When ordered YTa0.5Nb0.5O4 (C2) (-1.5% uniaxial deformation along [001]) is calculated with GGA-PBEsol, the electron band mass is 2.23 m_0.
We ran PBE+D3(BJ) on TaFeP2I2 (P-6m2) ((0001) in-plane biaxial strain of -0.8%) and found that its lattice constant a is 3.403 angstrom, its cell parameter along the c axis is 12.01 angstrom, its theoretical density is 7.617 g/cm^3, its mean distance to the closest neighbouring atom is 2.545 angstrom, its min. Fe–1NN distance is 2.273 angstrom and its distance from Fe to its farthest first-shell neighbor is 2.273 angstrom.